Simulation summary

Si substituting for Ti at the asymmetric 82° grain boundary (-1 3 -2)/(-1 0 1) in C54 TiSi2, lowest arrangement found, 2.48 antisite atoms per nm², with a the shortest axis and c the longest / RPBE (remark: not checked against measurements) / mean E$_{seg}$ per antisite atom (vs. substitutional site in bulk TiSi$_2$, negative = bound): -2.00 eV